{"compound": "ZrRhGe", "space_group": "Pnma, no. 62", "method": "r2SCAN", "calculated density [g/cm³]": 8.84, "energy above the convex hull of competing phases [meV atom⁻¹]": -91, "cohesive energy (E_coh) [eV per atom]": 6.01, "density of states at the Fermi level [per eV per atom]": 0.62}
{"compound": "Fe5Si3", "space_group": "P63/mcm", "experimental value": "density = 6.474 g/cm³ (X-ray)", "method": "r2SCAN", "calculated density [g/cm³]": 6.61, "energy above the convex hull of competing phases [meV atom⁻¹]": 6, "cohesive energy (E_coh) [eV per atom]": 4.91, "density of states at the Fermi level [per eV per atom]": 0.55}
{"compound": "Mg3Nb6O11", "space_group": "P-3m1", "method": "r2SCAN", "calculated density [g/cm³]": 5.66, "energy above the convex hull of competing phases [meV atom⁻¹]": -18, "cohesive energy (E_coh) [eV per atom]": 6.43}
{"compound": "Ba2SiS4", "space_group": "P2_1/m, no. 11", "experimental value": "Ba2SiS4 (orthorhombic, Pnma): density = 3.936 g/cm³ (single crystal, X-ray density)", "method": "r2SCAN+rVV10", "calculated density [g/cm³]": 3.84, "energy above the convex hull of competing phases [meV atom⁻¹]": -40, "cohesive energy (E_coh) [eV per atom]": 5.00}
{"compound": "CaO2", "space_group": "Pa-3, no. 205", "experimental value": "CaO2 (I4/mmm): density = 3.23 g/cm³", "method": "r2SCAN", "calculated density [g/cm³]": 3.02, "cohesive energy (E_coh) [eV per atom]": 4.68}
{"compound": "kesterite Cu2CdGeSe4", "space_group": "I-4, no. 82", "experimental value": "Cu2CdGeSe4 (α, stannite type, I-42m): density = 5.45 g/cm³", "method": "r2SCAN", "calculated density [g/cm³]": 5.62, "energy above the convex hull of competing phases [meV atom⁻¹]": 16, "cohesive energy (E_coh) [eV per atom]": 3.26}
{"compound": "CaCu", "space_group": "Cmcm, no. 63", "experimental value": "CaCu (α, Pnma): density = 3.52 g/cm³ (X-ray diffraction)", "method": "r2SCAN", "calculated density [g/cm³]": 3.65, "cohesive energy (E_coh) [eV per atom]": 3.10, "density of states at the Fermi level [per eV per atom]": 0.529}
{"compound": "LaZr2N2", "space_group": "Immm, no. 71", "method": "r2SCAN", "calculated density [g/cm³]": 6.66, "energy above the convex hull of competing phases [meV atom⁻¹]": 84, "cohesive energy (E_coh) [eV per atom]": 6.46, "density of states at the Fermi level [per eV per atom]": 0.32}
{"compound": "Sc3BeSi3", "space_group": "Imm2, no. 44", "method": "r2SCAN", "calculated density [g/cm³]": 3.20, "cohesive energy (E_coh) [eV per atom]": 4.98, "density of states at the Fermi level [per eV per atom]": 0.547}
{"compound": "NbFeAl", "space_group": "Cmcm", "method": "BEEF-vdW", "calculated density [g/cm³]": 6.70, "energy above the convex hull of competing phases [meV atom⁻¹]": 39, "density of states at the Fermi level [per eV per atom]": 1.07}
{"compound": "AlTa2O6", "space_group": "P4_2/mnm, no. 136", "method": "r2SCAN+rVV10", "calculated density [g/cm³]": 8.41, "energy above the convex hull of competing phases [meV atom⁻¹]": 35, "cohesive energy (E_coh) [eV per atom]": 7.29}
{"compound": "Hf18Cu24Si12B", "space_group": "Amm2", "system": "no spin", "method": "r2SCAN", "calculated density [g/cm³]": 10.35, "cohesive energy (E_coh) [eV per atom]": 5.41, "density of states at the Fermi level [per eV per atom]": 0.345}
{"compound": "YOS", "space_group": "Cmce, no. 64", "method": "r2SCAN", "calculated density [g/cm³]": 4.57, "cohesive energy (E_coh) [eV per atom]": 6.20}
{"compound": "Zn4Ni5Te3O18", "space_group": "P3, no. 143", "method": "r2SCAN+U", "calculated density [g/cm³]": 6.42, "energy above the convex hull of competing phases [meV atom⁻¹]": 10}
{"compound": "LuInO3", "space_group": "Ibca, no. 73", "experimental value": "LuInO3 (P63cm): density = 8.3 g/cm³", "method": "r2SCAN", "calculated density [g/cm³]": 8.28, "energy above the convex hull of competing phases [meV atom⁻¹]": 29, "cohesive energy (E_coh) [eV per atom]": 5.88}
{"compound": "Rb2V3O8", "space_group": "P4bm, no. 100", "method": "r2SCAN+rVV10", "calculated density [g/cm³]": 3.49, "energy above the convex hull of competing phases [meV atom⁻¹]": -15, "cohesive energy (E_coh) [eV per atom]": 5.63}
{"compound": "InAl3As4", "space_group": "P-43m, no. 215", "method": "r2SCAN", "calculated density [g/cm³]": 4.27, "energy above the convex hull of competing phases [meV atom⁻¹]": 12}
{"compound": "Sr8Pd23TaO32", "space_group": "Imm2, no. 44", "method": "r2SCAN", "calculated density [g/cm³]": 7.90, "energy above the convex hull of competing phases [meV atom⁻¹]": 76, "cohesive energy (E_coh) [eV per atom]": 4.61, "density of states at the Fermi level [per eV per atom]": 0.18}
{"compound": "BaPtBi2", "space_group": "P4/nmm, no. 129", "method": "r2SCAN+rVV10", "calculated density [g/cm³]": 10.02, "energy above the convex hull of competing phases [meV atom⁻¹]": 117, "cohesive energy (E_coh) [eV per atom]": 3.97, "density of states at the Fermi level [per eV per atom]": 0.54}
{"compound": "Co2ZnSi", "space_group": "Fm-3m, no. 225", "method": "r2SCAN", "calculated density [g/cm³]": 8.11, "energy above the convex hull of competing phases [meV atom⁻¹]": 31, "cohesive energy (E_coh) [eV per atom]": 4.14, "density of states at the Fermi level [per eV per atom]": 0.30}
{"compound": "MnBe16Sn7Ge8As32", "space_group": "P-4, no. 81", "method": "r2SCAN", "calculated density [g/cm³]": 4.99, "energy above the convex hull of competing phases [meV atom⁻¹]": 28, "cohesive energy (E_coh) [eV per atom]": 3.50, "density of states at the Fermi level [per eV per atom]": 0.05}
{"compound": "ScAl16Sb15O48", "space_group": "R3, no. 146", "method": "optB86b-vdW", "calculated density [g/cm³]": 4.57, "energy above the convex hull of competing phases [meV atom⁻¹]": 42}
{"compound": "NiGe(BO3)2", "space_group": "R-3, no. 148", "method": "r2SCAN+U+rVV10", "calculated density [g/cm³]": 4.86, "energy above the convex hull of competing phases [meV atom⁻¹]": -11}
{"compound": "FeIr", "space_group": "Pm-3m, no. 221", "method": "r2SCAN", "calculated density [g/cm³]": 15.41, "energy above the convex hull of competing phases [meV atom⁻¹]": -56, "cohesive energy (E_coh) [eV per atom]": 6.09, "density of states at the Fermi level [per eV per atom]": 0.24}